Simulation summary

Task: estimate the r²SCAN+rVV10 result for Sc-doped wurtzite GaN with Sc on 33.3% of cation sites ((0001) film at -2% biaxial strain, one quasi-random Ga32Sc16N48 cell) (remark: not checked against measurements).
Answer: piezoelectrically stiffened longitudinal sound velocity along the c axis 7.52 km s⁻¹

Q: What does scalar-relativistic Hartree-Fock give for an isolated pair of neutral Mg and Cr atoms (lowest electronic state found, relative to the separate atoms) (remark: not checked against measurements)?
A: The interaction energy at a separation of 0.15 Å is 10003.7 eV, the interaction energy at a separation of 0.2 Å is 5706.0 eV, the interaction energy at a separation of 0.25 Å is 3593.5 eV, the interaction energy at a separation of 0.3 Å is 2447.8 eV, the interaction energy at a separation of 0.35 Å is 1690.1 eV and the interaction energy at a separation of 0.4 Å is 1171.9 eV.

Task: estimate the rev-vdW-DF2 result for WCl5 adsorbed on TiN(111), with a full layer of O in the places of the next N, and H on one O in three (coverage 1.08 per nm², intact) (remark: not checked against measurements; an idealized termination).
Answer: energy of adsorption, negative when adsorption is favorable -1.09 eV

Task: estimate the DFT-PBEsol result for P-doped Cu Σ5 (210)[001] symmetric tilt grain boundary (fcc) (one solute atom per 0.86 nm²) (remark: the same calculation in r2SCAN missed its lab check).
Answer: segregation energy at the preferred site with respect to the substitutional position in bulk Cu (negative = exothermic) -0.86 eV

Task: estimate the CCSD(T)//ωB97X-D3(BJ) result for the dissociative (e,2e) reaction of gas-phase AsCl<sub>2</sub>(SH) leading to neutral AsCl(SH) and the Cl⁺ ion (remark: not checked against measurements).
Answer: thermodynamic energy threshold E<sub>thr</sub> at 0 K 16.00 eV

Task: estimate the HSE06 on r²SCAN geometries result for a Ga atom (bonded to 4 O at 1.81 to 1.90 Å) in amorphous In-Ga-Zn oxide (In:Ga:Zn = 4:1:1) (defect-free, quenched sample 3) (remark: such values missed their lab check; a learned potential made the glass).
Answer: ⁷¹Ga quadrupole coupling constant (C_Q) -16.7 MHz

Q: What does PBEsol on r²SCAN+rVV10 geometries give for a substrate-free HfO<sub>2</sub> film 3 cation layers thick, cut parallel to the (011) plane of the non-polar Pbcn crystal (indexed on a 4.9 × 5.7 × 5.2 Å cell, bare) (remark: not checked against measurements)?
A: The polymorph energy of the bulk from which the slab was cut, measured from the monoclinic (P21/c) bulk is 133.1 meV per cation.

Q: What does transition-state theory on optB88-vdW//r²SCAN+rVV10 give for the reaction O-H* + MoO2Cl2 → O-MoO2Cl* + HCl at a full inhibitor layer of acetic acid (bound by AcOH + OH* → C2H3O2* + H2O; 3.4 per nm²) on amorphous WO3 with 4.1 OH per nm² (a model of tungsten's native oxide) (1.46 nm² cell, gas at 10 Pa) (remark: not checked against measurements; one patch of a glass that a learned potential made; with estimated vibrations)?
A: The common logarithm of k<sub>des</sub> in s⁻¹ for the volatile product at 400 °C is 13.1.

Task: estimate the PBE0-D3(BJ)//ωB97X-D3(BJ) result for the gas-phase dissociative ionization e⁻ + InH(NMe3) → InH⁺ + NMe3 + 2 e⁻ (remark: not checked against measurements).
Answer: thermodynamic energy threshold E<sub>thr</sub> at 0 K 8.45 eV

Task: estimate the r²SCAN molecular dynamics result for a recoiling Si atom in Si (space group Fd-3m) (bonded to 4 Si, 144-atom cell at 0 K, kicked along [-1 0.03 0.54], 40° from pointing at a bonded neighbour, on a line that passes 1.1 Å from the Si atom 3.7 Å ahead, one trajectory after a recoil of 24.8 eV).
Answer: PKA kinetic energy at t = 3.47 fs 23.42 eV, PKA kinetic energy at t = 5.26 fs 21.74 eV, PKA kinetic energy at t = 8.09 fs 18.60 eV, PKA kinetic energy at t = 11.15 fs 16.41 eV, PKA kinetic energy at t = 16.53 fs 15.26 eV and PKA kinetic energy at t = 24.68 fs 10.48 eV

Task: estimate the ωB97X-D3(BJ) result for the gas-phase protolysis Rh(EtCp)(CO)2 + HI → RhI(CO)2 + EtCpH (EtCpH: 1-ethylcyclopentadiene).
Answer: entropy of reaction at 298 K and 1 bar 43.5 J/(mol K) and zero-point energy difference (products minus reactants) 10.0 kJ mol⁻¹

Q: What does CCSD(T)//ωB97X-D3(BJ) give for the gas-phase reaction MoOCl4 + SiH3OH → Mo(OSiH3)(OH)Cl4 (second reactant: a molecular model of a lone silanol, in its smallest model; surface modeled: silica) (remark: not checked against measurements)?
A: The Δ<sub>r</sub>H(298 K) is 44.8 kJ mol⁻¹.

Task: estimate the HSE06 (relaxed in HSE06) result for missing oxygen atom in amorphous In-Zn oxide with an In-to-Zn atomic ratio of 5:1 (174-atom sample no. 5) (remark: a learned potential made the glass; not checked against measurements; corrected for the glass's own relaxation).
Answer: E<sub>m</sub> (long-range, from the deepest site), q = +2 1.07 eV

Q: What does r²SCAN+rVV10 + transition-state theory with a kT/h prefactor give for an O vacancy near the interface of amorphous Al2O3 on SnO(001) (1.1 Å into the amorphous Al2O3 from interface 1, total charge +1, reaction: H in the O vacancy → the vacancy + H on a nearby anion) (remark: one path at one site in one model; not checked against measurements)?
A: The base-10 logarithm of the zero-point-corrected forward rate in s⁻¹ at 125 °C is -13.1, the base-10 logarithm of the zero-point-corrected forward rate in s⁻¹ at 400 °C is -2.3, the common logarithm of the zero-point-corrected back-reaction rate in s⁻¹ at 125 °C is -3.7 and the common logarithm of the zero-point-corrected back-reaction rate in s⁻¹ at 400 °C is 3.3.

Task: estimate the B2GP-PLYP-D3(BJ)//ωB97X-D3(BJ) result for the gas-phase dissociation PO(OMe) → P(OMe) + O (remark: not checked against measurements).
Answer: bond strength (BDE, 0 K) 7.04 eV

Task: estimate the harmonic transition-state theory on r²SCAN+rVV10//rev-vdW-DF2 result for CH<sub>3</sub>CHCH<sub>3</sub>(a) → CH<sub>3</sub>CHCH<sub>2</sub>(a) + H(a) on the Al-terminated (110) face of Al<sub>3</sub>Ti (remark: the same calculation in rev-vdW-DF2 missed its lab check on barriers).
Answer: log10 of the forward rate coefficient in s⁻¹ at 200 °C 0.6, log10 of the forward rate coefficient in s⁻¹ at 300 °C 2.8, log10 of the forward rate coefficient in s⁻¹ at 400 °C 4.3 and log10 of the backward rate constant in site⁻¹ s⁻¹ at 300 °C and unit coverages 7.1

Task: estimate the r²SCAN+rVV10 result for Si<sub>2</sub>H<sub>6</sub> on a (2×1)-O overlayer at threefold hollows on W(110), θ_O = 1/2 ML (coverage 0.88 per nm², intact) (remark: not checked against measurements; at best metastable, as a reacted form is lower in r2SCAN+rVV10).
Answer: energy of adsorption, negative when adsorption is favorable -0.59 eV

Task: estimate the DFT (r2SCAN) result for H at the Σ3 (112)[1-10] symmetric tilt grain boundary in fcc Al (one solute atom per 0.78 nm²) (remark: this method missed its lab check).
Answer: min E<sub>seg</sub> vs. interstitial solute in bulk Al (E<sub>seg</sub> < 0: segregation favored) -0.34 eV

Q: What does DD-r²SCAN give for P<sub>N</sub> in β-Si<sub>3</sub>N<sub>4</sub> (space group P6<sub>3</sub>/m, no. 176) (on the N site with 3 Si neighbours at a mean 1.74 Å, net spin 1 μB at charge -1 and 0 μB at charge -2, in a metastable form at charge -1) (remark: one charge is never the lowest (negative U); such values missed their lab check)?
A: The emission bandwidth at 0 K for electron capture by a center of charge -1 is 0.59 eV and the FWHM at 0 K of the luminescence from hole capture by a centre of charge -2 is 0.55 eV.

Q: What does LAK give for interstitial H in a TaN(001)/a-SiO<sub>2</sub>/TaN(001) stack with an excess of 4.0 O per nm² (1.6 Å from the electrode's outer plane at interface 1, 8.0×10¹³ per cm²) (remark: one site in one model; not checked against measurements)?
A: The E<sub>f</sub>(E<sub>F</sub>,electrode) relative to molecular H<sub>2</sub> is -0.03 eV.

Task: estimate the DFT (r2SCAN) result for an O atom (of a hydroxyl; neighbours Ga at 2.05 Å (which has 5 O), Zn at 2.09 Å (4 O), Zn at 2.30 Å (5 O); H at 0.971 Å; 0.97 Å from the defect) at interstitial H (charge -1; as a hydroxyl; nearest metals Zn at 2.4 Å, Zn at 2.5 Å, Ga at 2.5 Å, Zn at 2.8 Å and In at 3.1 Å) in amorphous In-Ga-Zn-O (In:Ga:Zn = 1:3:2) (remark: such values missed their lab check; a learned potential made the glass; metals trap two of the electrons, and in HSE06 such forms are almost never as stable as charge +1; includes a lasting rearrangement of the glass).
Answer: C_Q(¹⁷O) -5.98 MHz and η<sub>Q</sub> 0.29

Task: estimate the scalar-relativistic Hartree-Fock result for a two-atom system of uncharged Be and Rb in free space (lowest electronic state found, relative to the separate atoms) (remark: not checked against measurements).
Answer: interaction energy at a separation of 0.8 Å 96.94 eV, interaction energy at a separation of 0.9 Å 66.77 eV, interaction energy at a separation of 1 Å 46.07 eV, interaction energy at a separation of 1.1 Å 31.85 eV, interaction energy at a separation of 1.2 Å 22.23 eV and interaction energy at a separation of 1.3 Å 15.77 eV

Task: estimate the r²SCAN+rVV10 result for the reaction Et* + H* → C2H6 (ligand's removal by adsorbed hydrogen; following C2H6 → Et* + H*) on bare Rh(111) (0.99 nm² cell) (remark: not checked against measurements; r2SCAN+rVV10's magnetism here may be an artefact).
Answer: activation energy E<sub>a</sub> 0.60 eV and reverse barrier height with respect to the products in their adsorbed state 0.57 eV

Q: What does ωB97M-V without VV10//ωB97X-D3(BJ) give for gaseous Te(OH)2 (name: dihydroxotellurium) (remark: not checked against measurements)?
A: The mean static electronic polarisability is 7.28 Å3.

Task: estimate the DFT (r2SCAN) result for Li and Nb co-doped wurtzite GaN (12.5% and 12.5% of cation sites, respectively) (stress-free, one quasi-random Ga36Li6Nb6N48 cell, uniform polarization reversal through the layered hexagonal structure) (remark: not checked against measurements).
Answer: ferroelectric switching barrier 216.2 meV per formula unit, E<sub>reversed</sub> − E<sub>initial</sub> (dopants fixed in place) -11.9 meV per formula unit and switched charge density along c divided by two (P<sub>s</sub>) 116.0 μC cm⁻²

Task: estimate the optB88-vdW//PBE0-D3(BJ) result for the gas-phase reaction Al(CH3CH(CH2)CH3)I2 → Al(CH3)I2 + CH3CHCH2 (remark: the same calculation in ωB97M-V missed its lab check on main-group barriers).
Answer: transition-state enthalpy relative to reactants at 298 K, one step 135.3 kJ mol⁻¹

Task: estimate the DFT (r2SCAN) result for wurtzite GaN with Si on 6.25% of the cation sites and compensating vacancies on 2.08% of the cation sites (stress-free, one quasi-random Ga44Si3N48 cell) (remark: not checked against measurements).
Answer: static dielectric constant in the c-plane, strain-clamped 9.71 and ε<sub>33</sub>^S (static) 10.64

Q: What does B2GP-PLYP-D3(BJ)//ωB97X-D3(BJ) give for gaseous MoHCl3 (name: trichlorohydridomolybdenum) (remark: the singlet is spin-contaminated, so the true gap is probably about twice this)?
A: The relative electronic energy of the singlet (triplet = 0) is 0.38 eV.

Task: estimate the r²SCAN+rVV10 result for the reaction Si-CH3 + H2 → Si-H + CH4 of one molecule with one Si-CH3 bond in low-k organosilicate glass (SiCOH) with a 1:1 CH3:Si ratio (Si<sub>22</sub>C<sub>22</sub>O<sub>33</sub>H<sub>66</sub> supercell) (at one 1.85 Å bond picked for a low product, with the attacked Si bonded to 3 O and 1 C, and the leaving C to 3 H and 1 Si at angles of 110°, 110° and 113° to the bond) (remark: the glass is a bond-switching model).
Answer: calculated Γ-point band gap of the cell before the molecule is introduced 5.91 eV, calculated band gap E<sub>g</sub> of the simulation cell (Γ point, pre-reactive complex) 5.94 eV, calculated zone-centre energy gap of the cell at the reaction's saddle point 4.68 eV and calculated E<sub>g</sub>(Γ) of the product cell 5.91 eV

Task: estimate the B2GP-PLYP-D3(BJ)//ωB97X-D3(BJ) result for loss of neutral CF<sub>3</sub> on electron ionization of gas-phase Se(CF<sub>3</sub>) to leave Se⁺ and 2 free electrons (remark: not checked against measurements).
Answer: thermodynamic energy threshold E<sub>thr</sub> at 0 K 12.15 eV

Q: What does PBE0-D4//rev-vdW-DF2 give for solid Ru(C5Me5)(C6H9O) (C6H9O has SMILES C=C(C)C=C(C)[O-]) (molecular crystal, space group P212121, 4 formula units per primitive cell) (remark: the same calculation in rev-vdW-DF2 missed its lab check on differences between like compounds)?
A: The electronic sublimation energy (no vibrational corrections) is 98.2 kJ mol⁻¹, the enthalpy of sublimation at 298 K, estimated as the static sublimation energy minus 2RT is 93.2 kJ mol⁻¹ and the D4 London dispersion contribution to the sublimation energy (no vibrations) is 103.4 kJ mol⁻¹.

Q: What does DFT (r2SCAN) give for polar o-Hf<sub>0.5</sub>Zr<sub>0.5</sub>O<sub>2</sub> with 6.25% of the cations replaced by Co and 3.12% of the O sites left vacant as compensation (stress-free, one quasi-random Hf15Zr15Co2O62 cell, uniform polarization reversal through the tetragonal structure) (remark: the same calculation in r2SCAN+rVV10 missed its lab check; the tetragonal structure is distorted; real films switch at far lower fields)?
A: The forward intrinsic coercive field (maximum-slope estimate from the switching path) is 12.0 MV/cm and the intrinsic coercive field from the maximum slope of the switching path, backward is 8.7 MV/cm.